Computed values

Q: What does MS-B86bl give for the scheelite-type UGeO₄(001) surface (slab thickness = 5.5 Å) (remark: doubtful)?
A: The electron work function is 4.17 eV.

Task: estimate the DFT-LDA result for the (111) surface of Se (space group Pm-3m) (16.1 Å film).
Answer: electron work function 5.16 eV
When Se (phase not stated) is measured, the work function is 5.9 eV (clean surface in vacuum).